Computed values

r²SCAN on r²SCAN+rVV10 geometries gives the adsorbed product of the step O-H* + AlMe2(OiPr) → O-AlMe(OiPr)* + CH4 on hydroxyl-terminated monoclinic HfO$_2$ ($\bar{1}$11) (terminal OH: 2.3 nm⁻², bridging OH: 2.3 nm⁻², H$_2$O: 2.3 nm⁻²) (coverage 0.76 × 10¹⁴ cm⁻²) (remark: the product may have lower forms) a vacuum-level shift upon adsorption (vs. the adsorbate-free surface) of -0.15 eV.